| Compound | Symmetry | Case | Functional | Remark | Result |
|---|---|---|---|---|---|
| Sc12Co6In | Im-3 | (211) surface | r2SCAN | - | surface energy 1.55 J/m2 |
| Ta2WOs intermetallic | Fm-3m, no. 225 | - | r2SCAN | - | density 18.73 g/cm³; energy above competing phases -39 meV/atom; cohesive energy 8.35 eV/atom; states at Fermi level 0.23 per eV per atom |
| Mo2CuAl5 intermetallic | P4/mmm, no. 123 | - | r2SCAN | - | volume 14.5 Å³/atom |
| HoRhIn | P-62m | - | r2SCAN | 4f moments left out | net moment 0.00 μB/atom |